DFT results

At the r²SCAN level, cubic Ba8Zr3Sb4O24 in Pm-3m, #221 shows a mass density of 6.53 g/cm³, a ΔE vs. competing phases of 5 meV atom⁻¹ and a cohesive energy of 5.72 eV per atom.